According to HSE06 hybrid DFT, a Si dangling bond (backed by one Ge, one O and one Si) with Sb in place of the Si near the interface of SiO2 on Si0.5Ge0.5(001) strained to Si (0.7 Å into the Si0.5Ge0.5 from interface 2) (remark: one site in one model; not checked against measurements) has a passivation reaction energy (negative if exothermic) exchanging atoms with rhombohedral Sb and Si (Fermi level at mid-gap of Si0.5Ge0.5) of 0.31 eV.